Calculated properties

| Formula | Space group | System | Method | Remark | Result |
|---|---|---|---|---|---|
| amorphous In-Ga-O with In:Ga = 1:2 | - | O atom (bonded to 3 Ga; 2.95 Å from the defect) at an O vacancy (charge 0; the missing O was bonded to 1 In and 3 Ga; nearest metals Ga at 1.6 Å, Ga at 1.7 Å, Ga at 2.3 Å, In at 2.7 Å and Ga at 3.2 Å) | r²SCAN | such values missed their lab check; a learned potential made the glass | ¹⁷O NMR quadrupolar coupling parameter C_Q 5.59 MHz; EFG tensor asymmetry 0.11 |
| amorphous In-Zn-O with In:Zn = 1:1 | - | O atom (neighbours Zn at 1.93 Å (which has 4 O), Zn at 1.95 Å (4 O), Zn at 1.98 Å (4 O), In at 2.29 Å (6 O)), non-defective cell, melt-quench realization 5, spectrum broadened by 1 eV, photon energies calibrated using the experimental ZnO peak | r2SCAN with a full core hole | such values missed their lab check; a learned potential made the glass | oxygen K-edge XAS onset (0.25 Mb cross-section threshold) 531.75 eV; intensity-weighted mean energy of the O K-edge absorption (528–548 eV) 538.72 eV; O K-edge XANES peak energy (peak 1 of 4) 534.2 eV; hν at the 2nd of 4 O K-edge absorption maxima 537.1 eV; energy of the 3rd of 4 absorption maxima at the oxygen K edge 542.2 eV; O K-edge NEXAFS peak position (4th of 4) 545.6 eV |
| rupture of the Si–N linkage upon H2PO4⁻ attack on Si(NH2)F2–N(SiH3)2 (a molecular model of silicon nitride) in aqueous media | - | 1 M etchant, 3 more waters treated explicitly, associative channel | LC-ωPBE-D3(BJ)/SMD//B3LYP-D4 | this method missed its lab check; in ωB97M-V/SMD it lies below a neighboring minimum, so is no barrier from that side | Gibbs free energy of the fourth transition state (H transfer) relative to the separated reactants at 25 °C -43.9 kJ/mol |
| c-boron nitride | - | interstitial boron, charge +1, D2d symmetry, local vibrational mode: the highest of 2, mainly a stretch of B-B | HSE06 at r2SCAN's lattice | - | mode frequency (harmonic) 1726 cm^-1 |
| first transition structure for solution-phase (water) acid hydrolysis of the Si–N linkage of SiF3–NHSiH3, a silicon nitride cluster model, with H3O⁺ | - | no further explicit waters, etchant at 1 mol/L, associative path; at this point: Si-O forms | B3LYP-D4/C-PCM | - | Si–N_LG distance (LG: leaving group) 1.774 Å; magnitude of the imaginary frequency ν‡ 93 cm^-1; r(Si–O, forming) 2.796 Å; ∠(incoming group···central atom–leaving group) 68 deg |
| monoclinic (P21/c) ZrO2 with Ca on 6.25% of the cation sites and compensating vacancies on 3.12% of the O sites | - | clamped to the polar phase's (001) plane at 0% biaxial strain, in its own lowest orientation, one quasi-random Zr30Ca2O62 cell | r2SCAN+rVV10 | - | Ca effective coordination number 5.9; mean bond length at Ca sites 2.260 Å; Zr effective coordination number 6.5; mean bond length at Zr sites 2.132 Å; O effective coordination number 3.4; mean bond length at O sites 2.138 Å |
| the aqueous cleavage of the Si-C bond of SiF3-CH2F (a cluster model of a low-k film, as made or after a plasma) by HF2⁻ | - | 3 further explicit waters, etchant at 1 mol/L, associative path | ωB97M-V/C-PCM//B3LYP-D4 | this method missed its lab check; the change with temperature is unreliable | log10 of the Eyring rate constant per bond (s⁻¹) at 80 °C and 1 M etchant -1.6 |
| (100)-(2×1) Si0.5Ge0.5 with one F on each dimer atom | - | etch step F2(g) → F (on a further Ge) + F (on a further Si), with the surface's Ge-Si parted (the first reaction of F2 near the Si-Ge back bond of (*Ge)SiF3; once the site has reacted with 2 F2), near the site: one Ge atom starts bonded to Si at 2.36, Ge at 2.43, Ge at 2.44, Ge at 2.45 Å, 1.22 nm² cell | HSE06-D3(BJ)//r2SCAN+rVV10 with a ωB97M-V cluster correction | not checked against measurements; one random arrangement of the alloy | adsorption energy of the reactant in the initial state, negative when bound -0.08 eV; energy of the product relative to the separated reactants -7.70 eV |
| gaseous IrCp(CO)(PF3) | - | name: carbonyl(cyclopentadienyl)(trifluorophosphine)iridium | binary-encounter-Bethe (BEB) theory on G0W0 levels//ωB97X-D3(BJ) | not checked against measurements | Maxwellian electron-impact ionization rate coefficient at T_e = 2 eV 1.1e-15 m³/s; Maxwellian electron-impact ionization rate coefficient at T_e = 3 eV 6.9e-15 m³/s; Maxwellian electron-impact ionization rate coefficient at T_e = 5 eV 3.8e-14 m³/s; Maxwellian electron-impact ionization rate coefficient at T_e = 10 eV 1.8e-13 m³/s |
| vapor-phase ligand metathesis of Co(CH2CHCH2)(CO)3 with SiCl4 giving CoCl(CO)3 and SiCl3CH2CHCH2 | - | - | ωB97X-D3(BJ) | - | r_Co–Cl (new bond in product 1) 2.15 Å; MBO(Co–Cl) for the new bond in the first product 0.94; first product's Hirshfeld charge on cobalt 0.06 e; Si-C bond length in the second product (bond formed by the reaction) 1.85 Å; Si–C Mayer bond order in the second product (new bond) 1.10; net charge on Si in the second product from Hirshfeld population analysis 0.36 e |
| theta-Al2O3 | C2/m | F on O's site next to F on O's site, charge +1, spin 1/2, on the O site with 3 Al at a mean 1.83 Å and the O site with 3 Al at a mean 1.79 Å, about C1 symmetry, nucleus: O with 3 Al at 1.76 to 1.88 Å, 3.07 Å from the atom with the most spin | HSE06 | this charge is never the stable one | p-orbital spin population in the atom's PAW sphere 0.019 electrons |
| rhombohedral LaAlO3 | R-3c | In migration by the interstitial mechanism, path: the lowest for long-range travel within one plane, charge +1 | HSE06 | rough, as the host's stress is far from linear; depends on the cell's size; a rival form or path lies close; not checked against measurements | lowest eigenvalue of the saddle-point elastic dipole tensor relative to the orientation-averaged ground state (positive for lattice expansion) -9.6 eV; second-largest eigenvalue of the migration dipole tensor P_sad − ⟨P_gs⟩, ground state averaged over its orientations, positive sign for dilation -0.3 eV; largest eigenvalue of ΔP_ij = P_ij(saddle) − ⟨P_ij(ground state)⟩ averaged over orientations (positive for lattice expansion) 31.5 eV |
| rutile germanium dioxide | #136 | complex formed by a gallium dopant on a germanium site and a gallium dopant on a germanium site, net charge 0, S = 1 spin state, roughly Cs-symmetric | HSE06 | - | summed spin population Σρ(Ga) -0.02 electrons; summed spin population Σρ(Ge) -0.03 electrons; summed spin population Σρ(O) 2.05 electrons |
| wurtzite aluminum nitride | #186 | complex formed by a gallium dopant on an aluminum site and a hafnium dopant on an aluminum site, most favourable atomic arrangement for each defect charge | r²SCAN | not checked against measurements | lowest principal value of the elastic dipole tensor for q = -1, E_F = E_VBM (positive = expansive) 11.1 eV; elastic dipole P_mid (intermediate eigenvalue, positive for outward expansion of the crystal), charge -1, E_F = VBM 25.8 eV; largest elastic dipole eigenvalue at charge -1, Fermi energy at the valence-band maximum (positive if the lattice expands) 27.8 eV |
| hydroxylated (0001) surface of hexagonal La2O3 with 10.0 OH groups per nm² | - | surface O atom (bonded to H and 2 La, and to C of the adsorbate; donating an H bond to O; 0.1 Å above the adsorbate-free surface's top heavy atom) beside intact adsorbed HCOOH, coverage = 0.83/nm2 | HSE06 ΔSCF on r2SCAN+rVV10 geometries | its lab check passed, but had no case like this; one of several forms of this termination; the surface is metastable, as it has a lower form; the substrate's O line converged slowly; at best metastable, as a reacted form is lower; a bond of the surface opens; a little less sure, as it converged slowly | O 1s binding energy shift relative to the substrate peak 4.15 eV |
| Al(C2H5) adsorbed on Al/Ru-terminated RuAl(110) | - | - | rev-vdW-DF2 | - | total net Bader charge summed over the adsorbate atoms 1.05 e; ΔΦ upon adsorption (1 adsorbate per 1.01 nm²) -0.28 eV; ω_max of the adsorbate (harmonic) 2989 cm^-1 |
| rocksalt magnesium oxide | - | gold dopant on a magnesium site, μ_tot(q = +1) = 2 μB, μ_tot(q = 0) = 1 μB | DD-r2SCAN | the spin is unsure; the carrier changes its orbital on the way; such barriers missed their lab check, and real ones can be far lower | classical barrier for hole capture at charge state 0 (configuration-coordinate diagram) 1.00 eV; E_b (Marcus), hole capture, q = 0 0.72 eV |
| surface step SiH3N(C(CH3)(NCH3))(CH3)* → Me-amd* + SiH3* on the Ni/Si-terminated NiSi(010) surface (axes b < a < c) | - | Me-amd: N,N'-dimethylacetamidinate | RPBE//rev-vdW-DF2 | not checked against measurements; a pose with a barely broken bond is lower | reaction energy with each species adsorbed separately -0.92 eV |
| Re substituting for Sn in free-standing monolayer 1T-SnS2 | - | - | rev-vdW-DF2 | a lower bound, as the guest's own compounds aren't counted; not checked against measurements | Sn-rich formation energy for charge state q = 0, with rhenium supplied from its hcp metal 0.75 eV; S-rich formation energy for charge state q = 0, with rhenium supplied from its hcp metal -0.36 eV |
| aqueous cleavage of the Si-O bond of Si-OH at a corner of the cube Si8O12, whose other corners bear H (a cluster model of SiO2) by HF | - | 1 M etchant, 3 more waters treated explicitly, associative channel | B3LYP-D4/C-PCM | this method missed its lab check | rise in G at 25 °C evaluated between the same two points as the ωB97M-V barrier 67.4 kJ/mol |
| bare Re(0001) surface | - | ordered monolayer of the phosphonic acid C6H7O3P (R-PO(OH)2 → RPO3H* + ½ H2, R = phenyl), grafting density 3.81 molecules/nm², 2 per simulation cell | rev-vdW-DF2 | - | avg. no. of bonds to substrate 3 per molecule; average O–Re bond length (molecule–surface) 2.29 Å |
| amorphous In-Ga oxide (In:Ga = 1:5) | - | O atom (bonded to 3 Ga at 1.85 to 1.96 Å), defect-free, quenched sample 5 | r²SCAN | such values missed their lab check; a learned potential made the glass | ¹⁷O NMR quadrupolar coupling parameter C_Q 6.54 MHz; EFG tensor asymmetry 0.03 |
| amorphous In-Zn-O with In:Zn = 1:2 | - | Zn atom (bonded to 4 O; 3.62 Å from the defect) at an O vacancy holding two H (charge +2; as one H on metal and a hydroxyl; the missing O was bonded to 2 In and 1 Zn; nearest metals Zn at 1.9 Å, In at 2.0 Å, In at 2.0 Å, In at 3.2 Å and Zn at 3.9 Å) | r²SCAN | not checked against measurements; a learned potential made the glass; without the cell's charged background, about 0.2 eV higher per unit of positive charge; with the core hole its sign may differ | ΔE_B(Zn 1s, initial state) with respect to the pristine-film Zn average 0.03 eV; initial-state contribution to the Zn 1s binding energy shift, referenced to the same atom with no defect present -0.06 eV |
| ordinary Si-O bond near the interface of HfSiO4 with Si(001) | - | 0.1 Å into the Si from interface 1, the upper (001) face of Si against HfSiO4, total charge 0, reaction: among the atoms of Si-O + H2O, a step that breaks O-H and forms Si-O and O-H | HISS | one path at one site in one model; a more direct path may be much lower; not checked against measurements | saddle-point energy relative to the neutral site and H2O at infinite separation 1.54 eV |
| zincblende gallium phosphide | #216 | complex formed by an oxygen dopant on a phosphorus site and a vacancy on the gallium sublattice, charge 0, spin 1, about C3v symmetry, nucleus: P with 4 Ga at 2.36 to 2.39 Å, 3.93 Å from the atom with the most spin, mean of 6 alike | HSE06 | - | N↑ − N↓ in the atom's Voronoi cell 0.038 electrons; local s-channel spin population (PAW-sphere projection) 0.002 electrons; p-orbital spin population in the atom's PAW sphere 0.024 electrons |
| bulk solid ZrF4 | C2/c | etch reaction ZrF4(s) + 4 H2O(g) → Zr(OH)4(g) + 4 HF(g) | RPBE//r2SCAN+rVV10 | only r2SCAN+rVV10 has a lab check's verdict | energy change of the overall reaction per etched atom 2.87 eV |
| wurtzite zinc oxide | #186 | complex formed by a copper dopant on a zinc site and a vacancy on the oxygen sublattice, μ_tot(q = +1) = 0 μB, μ_tot(q = 0) = 1 μB | r²SCAN | one charge is never the lowest (negative U); this method missed its lab check | (0/+) defect level above the top of the valence band 1.08 eV; (0/+) defect level below the bottom of the conduction band 0.18 eV |
| Zn_Hf near the a-HfO2/a-InGa3Zn2O8 interface | - | 5.6 Å inside a-HfO2 from interface #2, 7 oxygen neighbours, Fermi level at the amorphous InGa3Zn2O8 VBM, relative to bulk hcp Zn and hcp Hf | HSE06 | one site in one model; includes a wider rearrangement of the stack; a hybrid's energy for a metal is a doubtful reference; not checked against measurements | E_f (q = -2) 11.74 eV |
| rutile-type TiO2 with 3 P and 1 Li substituted on the Ti sublattice per 16-formula-unit cell | - | most stable configuration found, fully relaxed cell, P1 symmetry, parent rutile axes a ≤ b, monodomain response at 0 K and fixed strain | LDA | the same calculation in r2SCAN+rVV10 missed its lab check; the rutile cell can't hold a distortion that may lower it; the cell is polar, so this may be a frozen ferroelectric's response; undoped rutile TiO2 comes out much too soft | Tr(ε_static)/3 47.2; ε_s along a 41.8; static permittivity in the b direction 49.0; zero-frequency relative permittivity for E ∥ c 50.8 |
| bilayer of GaSe-type Ga2SeTe (Se-Ga-Ga-Te from the bottom) midway between AbbA BaaB and AbbA CbbC stacking | - | sites labeled bottom to top, uppercase for anions and lowercase for cations | optB86b-vdW | not checked against measurements | electrostatic potential offset between vacuum plateaus (top minus bottom) 664.9 mV |
| HfO2 | Pca21 | In on Hf's site, charge -2, spin 1/2, about C1 symmetry, nucleus: O with 3 Hf at 2.09 to 2.20 Å and 1 In at 2.41 Å, 2.41 Å from the atom with the most spin | HSE06 | this charge is never the stable one; the electron may be partly the host's own | p-orbital spin population in the atom's PAW sphere 0.013 electrons |
| HCOOH(ads) → HCOO(ads) + H(ads) on MeCp-covered Rh(111) (1.9 MeCp/nm²) | - | A = 1.57 nm² | harmonic transition-state theory on RPBE//rev-vdW-DF2 | the reactant is unbound in this method, so this means little | decadic logarithm of the forward rate coefficient in s⁻¹ at 200 °C 11.8; decadic logarithm of the forward rate coefficient in s⁻¹ at 300 °C 12.0; decadic logarithm of the forward rate coefficient in s⁻¹ at 400 °C 12.2 |